Relaxed structures from a DFT study of a Si dangling bond (backed by two Si and one Ge) near the interface of HfO2/SiO2 on Si0.75Ge0.25(001) strained to Si

They can include metastable forms and reference structures, such as a clean host or a free molecule. Learned potentials proposed many of the starting structures, and made any amorphous part.

A reaction's end (Ge22H6Hf33NO130Si100, net moment 1 μB), relaxed in r2SCAN:
292
Lattice="10.8885 0 0 0 10.8885 0 1.0626 -0.3853 38.1647" pbc="T T T"
O 2.843 2.761 0.083
O 8.311 8.131 0.131
Si 4.047 3.86 0.228
Si 9.475 9.268 0.206
Si 1.593 1.746 0.333
Si 1.998 7.055 0.299
Si 4.07 9.386 0.284
Si 7.204 6.978 0.408
Si 7.502 1.8 0.492
Si 9.143 3.569 0.49
Ge 2.826 0.053 1.546
Si 0.243 8.136 1.504
Si 8.514 0.049 1.64
Si 5.677 2.772 1.612
Si 3.069 5.503 1.643
Ge 5.588 8.179 1.635
Ge 8.303 5.386 1.738
Ge 0.067 2.752 1.77
Si 4.295 1.372 2.942
Ge 1.558 4.207 3.002
Si 9.809 6.787 2.966
Si 1.52 9.517 2.975
Ge 7.02 9.611 2.975
Si 6.916 4.087 3.139
Si 4.335 6.803 3.113
Si 9.767 1.29 3.178
Si 5.614 0.04 4.378
Ge 2.933 2.732 4.362
Si 8.346 2.709 4.431
Si 0.203 5.504 4.439
Si 2.911 8.195 4.374
Ge 8.403 8.156 4.352
Si 5.65 5.469 4.516
Si 0.258 10.839 4.473
Si 1.59 1.363 5.806
Si 6.978 1.365 5.76
Si 4.261 4.101 5.789
Si 9.735 4.092 5.782
Si 1.569 6.846 5.763
Si 7.041 6.826 5.826
Si 4.285 9.546 5.77
Si 9.742 9.515 5.778
Ge 8.357 -0.003 7.143
Si 2.968 0.04 7.17
Si 0.211 2.727 7.162
Ge 5.615 2.717 7.151
Ge 2.908 5.471 7.171
Si 8.409 5.468 7.173
Ge 11.072 8.145 7.174
Si 5.654 8.19 7.165
Si 9.74 1.365 8.529
Ge 7 4.12 8.55
Si 4.317 6.816 8.549
Ge 1.575 9.562 8.547
Si 4.296 1.369 8.591
Si 1.546 4.09 8.559
Si 9.725 6.793 8.598
Si 7.004 9.528 8.563
Si 5.689 0.022 9.937
Si 11.042 -0.003 9.918
Si 2.95 2.778 9.921
Si 11.097 5.442 9.947
Si 8.36 8.176 9.94
Ge 8.361 2.692 9.954
Si 5.635 5.474 9.956
Ge 2.963 8.169 9.965
Si 1.563 1.369 11.16
Si 9.71 4.106 11.283
Si 1.552 6.804 11.329
Si 6.989 6.834 11.301
Si 9.692 9.539 11.344
Si 4.377 9.553 11.297
Si 7.005 1.33 11.397
Si 4.308 4.121 11.366
Ge 2.943 0.043 12.564
Ge 11.069 2.657 12.553
Si 2.964 5.54 12.717
Ge 8.342 5.466 12.693
Si 11.087 8.179 12.687
Si 8.341 -0.04 12.802
Si 5.658 2.721 12.753
Ge 5.695 8.206 12.77
Ge 1.561 4.072 13.905
Si 1.651 9.515 13.928
Si 4.278 1.335 14.07
Si 9.795 1.293 14.055
Si 6.999 4.075 14.142
Si 9.737 6.845 14.085
Si 4.231 6.933 14.176
Ge 7.029 9.554 14.382
Si 2.637 2.494 15.242
Si 10.912 5.213 15.242
Si 0.56 0.141 15.331
Si 8.729 2.947 15.328
Si 5.842 5.734 15.421
Si 5.091 10.538 15.492
Si 8.236 7.831 15.622
O 1.578 1.351 15.745
O 9.817 4.092 15.81
O 7.063 6.724 15.867
Si 3.711 8.596 15.883
H 0.784 5.822 16.353
O 3.055 3.289 16.596
O 8.177 2.192 16.671
O 5.136 5.341 16.839
O 2.336 8.683 16.816
O 11.108 10.3 16.762
H 4.671 8.054 16.913
N 5.28 0.305 17.069
O 8.857 8.068 17.134
H 5.527 1.275 17.193
Si 1.198 9.399 17.716
H 5.664 10.638 17.821
Si 2.579 3.391 18.136
O 6.443 3.488 18.071
Si 7.865 2.708 18.173
O 1.056 3.992 18.24
O 10.017 5.92 18.182
Si 5.311 4.633 18.269
Si 9.739 7.505 18.38
O 11.15 8.289 18.428
O 9.214 3.479 18.665
O 2.663 1.929 18.79
O 3.816 4.238 18.793
Si 10.493 4.501 18.822
O 1.917 10.285 18.864
O 7.476 1.479 19.127
O 5.964 5.558 19.431
Si 2.041 0.772 19.707
O 8.948 7.733 19.809
O 11.427 1.295 20.073
O 6.641 10.072 20.134
Si 7.523 0.537 20.427
O 10.716 4.73 20.396
O 9.112 0.236 20.633
Si 6.375 5.18 20.957
O 2.905 0.566 21.053
Si 10.371 1.028 21.237
O 7.815 4.52 21.243
Si 9.167 7.985 21.4
Hf 5.977 8.79 21.472
O 5.263 4.155 21.584
O 6.366 6.653 21.663
O 7.049 1.208 21.808
O 3.228 5.747 21.825
O 10.342 8.942 21.76
Hf 9.699 4.456 21.999
O 4.13 8.218 22.044
O 10.005 2.409 22.082
O 9.297 6.572 22.248
O 7.829 8.569 22.228
O 2.835 3.131 22.332
O 1.53 7.689 22.313
Si 3.871 4.356 22.35
O 11.031 0.272 22.512
Si 2.993 7.174 22.533
O 5.377 10.263 22.739
Hf 3.127 1.024 22.961
O 11.275 4.808 23.313
Hf 0.674 9.222 23.292
Hf 7.558 6.624 23.498
O 2.568 9.941 23.458
Hf 6.559 0.837 23.701
O 4.886 1.947 23.75
O 1.57 1.807 23.904
O 3.823 4.591 24.009
O 6.45 4.995 23.98
Hf 10.416 1.529 24.135
O 8.841 4.85 24.116
O 8.387 1.964 24.174
O 3.325 7.196 24.208
O 5.858 7.601 24.204
Hf 1.829 3.82 24.338
Hf 4.419 9.181 24.29
O 11.442 7.815 24.826
Hf 10.409 6.02 24.9
O 10.617 10.587 24.902
O 8.709 7.437 24.952
Hf 5.02 5.909 25.147
O 6.2 10.134 25.055
O 3.697 0.326 25.222
Hf 7.483 3.593 25.175
O 10.98 3.066 25.425
O 1.361 5.469 25.633
O 6.56 1.657 25.712
Hf 4.523 2.185 25.889
O 2.699 3.001 26.063
O 5.569 3.998 26.092
Hf 2.137 7.304 26.173
O 3.697 8.76 26.193
O 6.682 6.256 26.485
O 3.741 6.01 26.671
O 8.583 9.755 26.687
O 9.771 5.981 26.774
Hf 6.798 -0.261 26.921
Hf 8.279 7.571 26.948
O 1.437 0.762 27.012
O 1.262 9.105 27.033
Hf 10.502 10.404 26.956
O 7.978 3.741 27.067
Hf 3.001 10.459 27.068
O 9.906 1.438 27.192
Hf 0.922 2.702 27.321
O 4.673 0.872 27.517
O 6.475 8.799 27.719
Hf 6.492 4.899 28.054
O 1.927 6.89 28.235
O 9.955 7.931 28.184
O 7.249 1.116 28.354
O 10.372 3.898 28.364
Hf 8.859 2.479 28.539
O 2.224 3.776 28.482
O 4.888 3.649 28.613
Hf 3.36 5.457 28.655
O 8.004 6.157 28.711
Hf 9.936 5.839 28.915
O 5.206 6.371 29.009
O 2.752 9.705 29.03
O 10.602 10.32 29.038
Hf 0.815 8.496 29.142
Hf 5.582 1.864 29.367
O 0.908 1.852 29.509
O 7.283 3.454 29.564
Hf 5.749 8.31 29.552
O 5.394 10.467 29.822
O 3.713 1.49 30.058
O 11.051 6.921 30.276
O 9.261 1.865 30.434
Hf 2.341 2.953 30.362
O 2.89 5.096 30.542
O 7.366 8.187 30.529
Hf 10.883 0.475 30.748
Hf 3.59 10.345 30.682
O 9.521 4.651 30.897
O 4.385 8.451 31.049
O 0.902 9.345 31.049
O 5.834 2.489 31.398
Hf 7.912 3.227 31.556
O 1.931 0.84 31.762
O 1.038 3.671 31.813
Si 10.559 4.487 32.115
Si 7.693 8.388 32.098
O 3.485 3.363 32.232
O 7.056 4.914 32.23
Hf 11.147 7.852 32.304
O 9.864 0.078 32.438
O 2.375 7.195 32.421
O 9.154 7.827 32.365
O 7.444 9.936 32.469
Hf 2.496 5.167 32.62
Si 4.816 2.584 32.675
O 7.788 1.689 32.789
O 11.216 5.796 32.783
O 6.481 7.575 32.914
O 3.195 9.82 32.86
O 4.247 1.099 33.043
Si 8.39 0.23 33.081
O 4.706 5.926 33.099
Hf 4.036 7.934 33.121
Si 2.733 0.459 33.15
O 9.736 3.569 33.213
Si 6.356 5.921 33.246
O 5.426 3.304 34.006
O 11.182 8.706 34.093
O 1.909 0.765 34.468
O 2.421 5.172 34.582
O 8.244 0.045 34.704
O 7.168 5.822 34.659
Si 9.96 3.417 34.875
O 3.398 7.586 34.977
O 11.489 2.868 35.21
O 8.769 2.488 35.414
O 9.621 4.897 35.416
O 9.243 7.453 35.398
O 3.471 2.529 35.482
Si 5.098 2.782 35.534
Si 10.742 8.121 35.524
Si 1.939 1.948 35.587
Si 8.473 6.043 35.616
Si 2.421 6.423 35.603
Si 7.787 1.22 35.715
O 6.175 1.547 35.668
O 11.803 6.954 35.883
O 5.436 3.778 36.784
O 10.805 9.196 36.772
O 1.846 1.259 37.051
O 2.833 5.851 37.072
O 7.862 5.967 37.118
O 8.113 0.756 37.218
H 5.785 9.574 37.242
H 10.704 3.621 37.337
O 4.019 7.902 37.972

A reaction's end (Ge22H6Hf33NO130Si100, net moment 1 μB), relaxed in r2SCAN:
292
Lattice="10.8885 0 0 0 10.8885 0 1.0626 -0.3853 38.1647" pbc="T T T"
O 2.832 2.766 0.083
O 8.302 8.135 0.132
Si 4.038 3.862 0.238
Si 9.467 9.271 0.217
Si 1.584 1.75 0.341
Si 1.989 7.059 0.311
Si 4.059 9.39 0.297
Si 7.196 6.982 0.416
Si 7.492 1.803 0.503
Si 9.132 3.573 0.501
Si 0.233 8.138 1.516
Ge 2.815 0.058 1.557
Si 5.665 2.774 1.624
Ge 5.578 8.181 1.645
Si 8.503 0.051 1.651
Ge 8.292 5.391 1.749
Si 3.059 5.506 1.654
Ge 0.057 2.755 1.778
Si 4.282 1.377 2.954
Ge 1.546 4.211 3.014
Si 9.797 6.791 2.98
Si 1.508 9.523 2.987
Ge 7.009 9.614 2.986
Si 4.325 6.807 3.126
Si 9.755 1.294 3.19
Si 6.904 4.092 3.15
Si 5.601 0.042 4.388
Ge 2.92 2.737 4.376
Si 8.333 2.714 4.444
Si 2.901 8.201 4.386
Ge 8.391 8.161 4.367
Si 0.245 -0.045 4.487
Si 0.191 5.509 4.452
Si 5.638 5.472 4.531
Si 1.576 1.367 5.822
Si 6.961 1.368 5.771
Si 4.246 4.106 5.805
Si 9.722 4.097 5.797
Si 7.029 6.83 5.842
Si 1.557 6.855 5.774
Si 9.729 9.52 5.795
Si 4.274 9.55 5.786
Si 2.954 0.043 7.186
Ge 8.341 0.003 7.154
Ge 5.598 2.717 7.165
Si 11.084 2.733 7.177
Ge 2.894 5.483 7.182
Si 8.397 5.473 7.19
Ge 11.059 8.149 7.19
Si 5.644 8.197 7.184
Si 9.721 1.369 8.541
Si 4.278 1.371 8.61
Si 1.529 4.106 8.568
Ge 6.983 4.123 8.56
Si 4.303 6.824 8.566
Si 9.711 6.801 8.618
Si 6.995 9.537 8.582
Ge 1.56 9.568 8.565
Si 11.02 0.003 9.925
Si 2.931 2.795 9.922
Si 5.674 0.024 9.955
Ge 8.345 2.7 9.965
Si 11.082 5.449 9.969
Si 5.619 5.474 9.962
Ge 2.953 8.177 9.982
Si 8.351 8.184 9.96
Si 1.525 1.4 11.15
Si 9.69 4.111 11.302
Si 6.982 6.825 11.305
Si 4.365 9.559 11.324
Si 6.989 1.339 11.413
Si 4.292 4.12 11.375
Si 1.547 6.805 11.352
Si 9.687 9.543 11.371
Ge 2.93 0.098 12.516
Ge 11.033 2.656 12.564
Si 2.96 5.533 12.73
Ge 8.324 5.467 12.696
Si 11.08 8.178 12.707
Si 8.337 -0.024 12.809
Si 5.646 2.741 12.763
Ge 5.667 8.188 12.774
Ge 1.531 4.076 13.906
Si 1.627 9.598 13.902
Si 9.751 1.318 14.096
Si 4.247 1.36 14.057
Si 9.728 6.828 14.092
Si 6.967 4.108 14.166
Si 4.221 6.917 14.21
Ge 7.062 9.505 14.357
Si 2.611 2.508 15.232
Si 4.991 10.356 15.206
Si 0.528 0.177 15.318
Si 8.678 2.972 15.323
Si 10.882 5.195 15.251
Si 3.231 8.751 15.364
Si 5.824 5.755 15.453
Si 8.254 7.806 15.633
O 1.556 1.374 15.774
O 9.785 4.086 15.85
O 7.039 6.753 15.915
H 0.765 5.806 16.355
O 3.083 3.271 16.598
O 8.086 2.205 16.67
O 11.167 10.248 16.735
H 6.188 0.845 16.895
O 5.119 5.375 16.883
O 2.45 8.626 16.85
N 5.425 0.167 16.982
O 8.883 8.059 17.144
H 4.635 0.655 17.411
H 5.745 10.351 17.649
Si 1.253 9.351 17.691
Si 2.588 3.363 18.131
O 6.437 3.518 18.146
Si 7.847 2.72 18.188
O 1.059 3.938 18.25
O 10.027 5.895 18.192
Si 5.292 4.656 18.303
Si 9.773 7.486 18.379
O 11.198 8.25 18.414
O 9.22 3.445 18.672
O 2.709 1.873 18.752
O 3.804 4.217 18.817
Si 10.501 4.472 18.823
O 1.964 10.255 18.845
O 7.449 1.447 19.096
O 5.923 5.596 19.464
Si 2.056 0.742 19.697
O 8.983 7.727 19.808
O 0.558 1.273 20.054
O 6.64 10.056 20.118
Si 7.526 0.523 20.414
O 10.726 4.707 20.396
O 9.121 0.241 20.604
O 2.921 0.556 21.044
Si 6.378 5.186 20.97
Si 10.382 1.023 21.222
O 7.822 4.522 21.226
Si 9.185 7.981 21.399
Hf 5.988 8.785 21.485
O 5.277 4.151 21.599
O 6.382 6.654 21.685
O 7.058 1.192 21.796
O 3.238 5.742 21.828
O 10.356 8.942 21.759
Hf 9.704 4.453 21.998
O 4.138 8.212 22.027
O 10.015 2.404 22.064
O 7.847 8.572 22.224
O 2.847 3.125 22.329
O 9.308 6.569 22.251
O 1.54 7.685 22.315
Si 3.88 4.352 22.355
O 11.039 0.27 22.5
Si 3.004 7.172 22.532
O 5.384 10.262 22.741
Hf 3.138 1.021 22.958
O 11.28 4.8 23.312
Hf 0.685 9.221 23.294
Hf 7.573 6.629 23.51
O 2.579 9.939 23.453
Hf 6.571 0.837 23.7
O 4.896 1.943 23.746
O 1.58 1.802 23.898
O 3.83 4.588 24.013
O 6.46 4.998 23.982
Hf 10.425 1.527 24.126
O 8.849 4.853 24.119
O 8.396 1.969 24.163
O 3.34 7.199 24.206
O 5.869 7.609 24.205
Hf 1.836 3.817 24.34
Hf 4.427 9.186 24.3
O 11.454 7.815 24.826
Hf 10.42 6.02 24.903
O 10.626 10.589 24.898
O 8.724 7.444 24.957
Hf 5.028 5.911 25.148
O 6.211 10.14 25.056
O 3.705 0.323 25.22
Hf 7.49 3.594 25.178
O 10.989 3.059 25.424
O 1.371 5.467 25.631
O 6.572 1.66 25.708
Hf 4.532 2.185 25.888
O 2.707 2.997 26.063
O 5.576 3.998 26.09
Hf 2.146 7.304 26.178
O 3.706 8.76 26.197
O 6.691 6.258 26.483
O 3.749 6.011 26.671
O 8.592 9.758 26.688
O 9.782 5.982 26.776
Hf 6.808 -0.258 26.925
O 1.445 0.762 27.012
Hf 8.289 7.575 26.954
O 1.27 9.106 27.034
Hf 10.511 10.407 26.958
O 7.985 3.744 27.068
Hf 3.007 10.46 27.075
O 9.913 1.439 27.197
Hf 0.928 2.701 27.326
O 4.682 0.875 27.514
O 6.483 8.803 27.721
Hf 6.5 4.903 28.057
O 1.936 6.891 28.235
O 9.962 7.933 28.187
O 7.255 1.121 28.354
O 10.379 3.901 28.365
Hf 8.866 2.482 28.544
O 2.232 3.776 28.482
O 4.896 3.655 28.613
Hf 3.369 5.457 28.66
O 8.012 6.161 28.711
Hf 9.945 5.84 28.921
O 5.215 6.375 29.01
O 2.759 9.711 29.034
O 10.609 10.321 29.038
Hf 0.822 8.498 29.146
Hf 5.588 1.869 29.372
O 0.912 1.854 29.508
O 7.289 3.458 29.566
Hf 5.753 8.315 29.555
O 5.401 10.474 29.823
O 3.717 1.496 30.056
O 11.06 6.922 30.277
O 9.267 1.868 30.436
Hf 2.343 2.956 30.366
O 2.894 5.097 30.543
O 7.37 8.19 30.531
Hf 3.598 10.352 30.687
Hf 10.888 0.476 30.752
O 9.526 4.656 30.896
O 4.39 8.458 31.051
O 0.902 9.348 31.052
O 5.837 2.496 31.4
Hf 7.917 3.232 31.562
O 1.934 0.845 31.761
O 1.04 3.675 31.815
Si 10.562 4.492 32.118
Si 7.697 8.389 32.102
O 3.487 3.366 32.234
O 7.058 4.917 32.232
Hf 11.151 7.857 32.314
O 9.867 0.082 32.439
O 2.379 7.199 32.423
O 9.158 7.826 32.363
O 7.45 9.937 32.472
Hf 2.5 5.171 32.627
Si 4.819 2.588 32.678
O 7.79 1.69 32.786
O 11.22 5.8 32.786
O 6.484 7.577 32.915
O 3.195 9.824 32.86
O 4.249 1.101 33.038
Si 8.393 0.232 33.086
O 4.708 5.93 33.1
Hf 4.038 7.938 33.129
Si 2.734 0.463 33.153
O 9.735 3.575 33.213
Si 6.358 5.924 33.251
O 5.426 3.307 34.01
O 11.178 8.712 34.099
O 1.908 0.769 34.468
O 2.424 5.178 34.585
O 8.245 0.05 34.708
O 7.168 5.825 34.663
Si 9.959 3.421 34.879
O 3.398 7.589 34.98
O 11.488 2.873 35.208
O 8.766 2.492 35.411
O 9.62 4.902 35.416
O 9.24 7.457 35.399
O 3.469 2.531 35.48
Si 5.097 2.785 35.541
Si 10.738 8.126 35.532
Si 1.937 1.951 35.592
Si 8.471 6.048 35.623
Si 2.421 6.428 35.611
Si 7.786 1.224 35.721
O 6.174 1.55 35.667
O 11.8 6.958 35.879
O 5.431 3.779 36.791
O 10.802 9.197 36.78
O 1.841 1.263 37.053
O 2.828 5.856 37.079
O 7.859 5.97 37.123
O 8.111 0.763 37.223
H 10.687 3.62 37.344
H 5.774 9.578 37.255
O 4.008 7.907 37.98

A reaction's end (Ge22H6Hf33NO130Si100, net moment 1 μB), relaxed in r2SCAN:
292
Lattice="10.8885 0 0 0 10.8885 0 1.0626 -0.3853 38.1647" pbc="T T T"
O 2.832 2.766 0.083
O 8.302 8.135 0.132
Si 4.038 3.862 0.238
Si 9.467 9.271 0.217
Si 1.584 1.75 0.341
Si 1.989 7.059 0.311
Si 4.059 9.39 0.297
Si 7.196 6.981 0.416
Si 7.492 1.803 0.503
Si 9.132 3.573 0.501
Si 0.234 8.139 1.516
Ge 2.815 0.058 1.557
Si 5.666 2.774 1.623
Ge 5.579 8.18 1.645
Si 8.503 0.051 1.651
Ge 8.293 5.391 1.749
Si 3.059 5.506 1.654
Ge 0.057 2.755 1.778
Si 4.282 1.377 2.954
Ge 1.546 4.211 3.014
Si 9.797 6.791 2.98
Si 1.508 9.523 2.987
Ge 7.009 9.614 2.986
Si 4.325 6.807 3.126
Si 9.755 1.294 3.19
Si 6.904 4.092 3.15
Si 5.601 0.043 4.388
Ge 2.921 2.737 4.376
Si 8.333 2.714 4.444
Si 2.902 8.201 4.386
Ge 8.391 8.161 4.367
Si 0.246 -0.044 4.487
Si 0.191 5.509 4.452
Si 5.639 5.472 4.531
Si 1.576 1.367 5.822
Si 6.962 1.368 5.771
Si 4.247 4.106 5.805
Si 9.722 4.097 5.797
Si 7.029 6.831 5.842
Si 1.557 6.855 5.774
Si 9.73 9.52 5.795
Si 4.274 9.55 5.786
Si 2.955 0.043 7.186
Ge 8.341 0.004 7.154
Ge 5.599 2.717 7.165
Si 11.085 2.733 7.177
Ge 2.894 5.483 7.182
Si 8.397 5.474 7.19
Ge 11.06 8.149 7.19
Si 5.645 8.197 7.184
Si 9.722 1.37 8.541
Si 4.279 1.372 8.61
Si 1.529 4.106 8.568
Ge 6.983 4.123 8.56
Si 4.303 6.824 8.566
Si 9.712 6.801 8.618
Si 6.995 9.537 8.582
Ge 1.56 9.568 8.565
Si 11.02 0.004 9.925
Si 2.931 2.796 9.922
Si 5.674 0.024 9.955
Ge 8.345 2.7 9.965
Si 11.083 5.449 9.969
Si 5.619 5.474 9.962
Ge 2.953 8.178 9.983
Si 8.352 8.185 9.96
Si 1.525 1.401 11.15
Si 9.69 4.111 11.301
Si 6.982 6.825 11.305
Si 4.366 9.559 11.324
Si 6.989 1.339 11.413
Si 4.293 4.121 11.375
Si 1.547 6.806 11.352
Si 9.687 9.544 11.372
Ge 2.93 0.099 12.516
Ge 11.034 2.656 12.564
Si 2.961 5.534 12.73
Ge 8.325 5.467 12.696
Si 11.08 8.179 12.707
Si 8.337 -0.023 12.81
Si 5.647 2.742 12.763
Ge 5.668 8.189 12.775
Ge 1.531 4.077 13.906
Si 1.627 9.598 13.902
Si 9.752 1.319 14.096
Si 4.247 1.361 14.056
Si 9.728 6.829 14.092
Si 6.968 4.109 14.166
Si 4.221 6.917 14.21
Ge 7.062 9.506 14.359
Si 2.611 2.509 15.232
Si 4.99 10.358 15.207
Si 0.528 0.178 15.318
Si 8.679 2.973 15.323
Si 10.882 5.196 15.251
Si 3.232 8.751 15.364
Si 5.824 5.755 15.453
Si 8.254 7.807 15.633
O 1.556 1.375 15.774
O 9.785 4.087 15.851
O 7.04 6.753 15.916
H 0.765 5.808 16.355
O 3.083 3.271 16.598
O 8.087 2.207 16.67
O 11.168 10.249 16.735
O 2.45 8.625 16.85
H 6.18 0.851 16.901
O 5.12 5.375 16.883
N 5.419 0.171 16.984
O 8.883 8.06 17.145
H 4.626 0.656 17.411
Si 1.254 9.352 17.691
H 5.74 10.355 17.651
Si 2.588 3.364 18.131
O 6.437 3.517 18.148
Si 7.848 2.72 18.189
O 1.059 3.939 18.25
O 10.028 5.896 18.192
Si 5.292 4.656 18.303
Si 9.773 7.487 18.379
O 11.198 8.252 18.415
O 9.22 3.447 18.672
O 2.71 1.874 18.752
O 3.804 4.218 18.817
Si 10.501 4.473 18.823
O 1.965 10.255 18.843
O 7.451 1.447 19.095
O 5.924 5.596 19.464
Si 2.057 0.742 19.697
O 8.983 7.728 19.808
O 0.558 1.272 20.054
O 6.641 10.056 20.118
Si 7.527 0.523 20.414
O 10.726 4.708 20.396
O 9.122 0.241 20.605
O 2.921 0.556 21.044
Si 6.378 5.186 20.97
Si 10.383 1.022 21.223
O 7.822 4.521 21.227
Si 9.185 7.98 21.4
Hf 5.988 8.784 21.485
O 5.277 4.15 21.599
O 6.382 6.653 21.685
O 7.058 1.192 21.796
O 3.238 5.742 21.828
O 10.356 8.942 21.76
Hf 9.704 4.453 21.999
O 4.139 8.212 22.028
O 10.016 2.404 22.064
O 7.847 8.572 22.224
O 2.847 3.125 22.329
O 9.308 6.569 22.251
O 1.54 7.685 22.315
Si 3.88 4.352 22.355
O 11.041 0.27 22.5
Si 3.004 7.172 22.532
O 5.385 10.261 22.74
Hf 3.138 1.021 22.958
O 11.28 4.8 23.313
Hf 0.685 9.22 23.294
Hf 7.573 6.628 23.51
O 2.58 9.939 23.453
Hf 6.571 0.837 23.699
O 4.896 1.942 23.746
O 1.58 1.802 23.899
O 3.83 4.587 24.013
O 6.46 4.998 23.982
Hf 10.425 1.527 24.127
O 8.849 4.853 24.119
O 8.396 1.968 24.163
O 3.34 7.198 24.207
O 5.869 7.608 24.206
Hf 1.836 3.817 24.341
Hf 4.428 9.185 24.299
O 11.454 7.815 24.827
Hf 10.42 6.019 24.903
O 10.626 10.589 24.898
O 8.724 7.444 24.957
Hf 5.028 5.91 25.149
O 6.211 10.139 25.055
O 3.705 0.323 25.22
Hf 7.49 3.594 25.178
O 10.989 3.059 25.424
O 1.371 5.467 25.632
O 6.572 1.659 25.707
Hf 4.532 2.184 25.888
O 2.707 2.997 26.063
O 5.576 3.998 26.09
Hf 2.147 7.303 26.179
O 3.706 8.76 26.197
O 6.691 6.258 26.484
O 3.749 6.011 26.671
O 8.592 9.757 26.688
O 9.782 5.982 26.776
Hf 6.808 -0.258 26.925
O 1.445 0.761 27.012
Hf 8.289 7.574 26.954
O 1.27 9.106 27.034
Hf 10.511 10.407 26.958
O 7.985 3.744 27.068
Hf 3.007 10.46 27.075
O 9.912 1.439 27.196
Hf 0.928 2.701 27.327
O 4.682 0.874 27.515
O 6.483 8.803 27.721
Hf 6.5 4.903 28.057
O 1.936 6.891 28.236
O 9.962 7.932 28.187
O 7.255 1.121 28.354
O 10.379 3.9 28.365
Hf 8.866 2.481 28.545
O 2.232 3.776 28.482
O 4.896 3.654 28.614
Hf 3.369 5.456 28.66
O 8.012 6.161 28.711
Hf 9.944 5.84 28.922
O 5.215 6.374 29.01
O 2.759 9.71 29.034
O 10.609 10.321 29.038
Hf 0.822 8.497 29.146
Hf 5.588 1.868 29.372
O 0.912 1.853 29.508
O 7.289 3.458 29.566
Hf 5.753 8.315 29.555
O 5.401 10.473 29.823
O 3.717 1.495 30.056
O 11.06 6.921 30.277
O 9.267 1.867 30.436
Hf 2.343 2.955 30.366
O 2.894 5.097 30.544
O 7.369 8.19 30.531
Hf 3.598 10.351 30.687
Hf 10.888 0.476 30.752
O 9.526 4.656 30.896
O 4.39 8.457 31.051
O 0.902 9.347 31.052
O 5.837 2.495 31.4
Hf 7.916 3.232 31.562
O 1.934 0.844 31.761
O 1.039 3.674 31.815
Si 10.561 4.491 32.118
Si 7.697 8.388 32.102
O 3.487 3.365 32.234
O 7.058 4.916 32.232
Hf 11.15 7.856 32.314
O 9.867 0.081 32.439
O 2.379 7.198 32.423
O 9.158 7.825 32.363
O 7.45 9.936 32.472
Hf 2.5 5.17 32.627
Si 4.818 2.588 32.678
O 7.79 1.689 32.786
O 11.22 5.8 32.786
O 6.484 7.576 32.915
O 3.195 9.824 32.86
O 4.249 1.1 33.038
Si 8.393 0.231 33.086
O 4.707 5.929 33.1
Hf 4.038 7.937 33.129
Si 2.734 0.463 33.153
O 9.734 3.574 33.212
Si 6.358 5.923 33.251
O 5.426 3.307 34.01
O 11.178 8.712 34.099
O 1.908 0.769 34.468
O 2.424 5.177 34.586
O 8.245 0.05 34.708
O 7.167 5.824 34.663
Si 9.958 3.421 34.879
O 3.398 7.588 34.98
O 11.488 2.872 35.208
O 8.765 2.492 35.411
O 9.619 4.901 35.416
O 9.24 7.456 35.399
O 3.469 2.53 35.48
Si 5.096 2.785 35.541
Si 10.738 8.125 35.532
Si 1.937 1.951 35.592
Si 8.47 6.047 35.623
Si 2.42 6.427 35.611
Si 7.786 1.224 35.721
O 6.173 1.549 35.667
O 11.8 6.957 35.879
O 5.431 3.778 36.79
O 10.802 9.197 36.78
O 1.841 1.263 37.053
O 2.827 5.856 37.079
O 7.859 5.97 37.123
O 8.11 0.763 37.223
H 10.688 3.62 37.344
H 5.774 9.578 37.255
O 4.008 7.906 37.98
